SevenNet-l3i5 (machine-learned potential) predicts that Zn2SSe (11-20) (R3m, #160) (7.8-Å-thick slab) has an E_surf of 0.38 J/m².
SevenNet-l3i5 (machine-learned potential) gives Ga3Al2PSb4 (100) (Imm2, #44) (8.5-Å-thick slab) an E_surf of 0.47 J/m².
GGA-PBE predicts that CsCl-type NiAl (110) (12.1-Å-thick slab) (remark: doubtful: it includes the strain energy of another functional's geometry) has an E_surf of 1.52 J/m².
PET-OMAD-S (machine-learned potential) predicts that InGa2Sb2Bi (11-20) (P3m1, #156) (8.9-Å-thick slab) has an E_surf of 0.41 J/m².
GGA-PBE predicts that the (110) surface of TiCu2Al (P4mm) (4.1 Å film) has an E_surf of 1.44 J/m².
LDA predicts that θ-Al2O3 (001) (16.4-Å-thick slab) (remark: doubtful: it includes the strain energy of another functional's geometry) has an E_surf of 2.18 J/m². As measured, Al2O3 (phase not stated) has a mean surface energy of 0.905 J/m² (face).
GGA-PBEsol gives TaMoN (100) (P4/nmm, #129) (6.1-Å-thick slab) an E_surf of 3.41 J/m².
GGA-PBEsol gives Si2CGe (11-20) (P3m1, #156) (6.8-Å-thick slab) an E_surf of 0.50 J/m².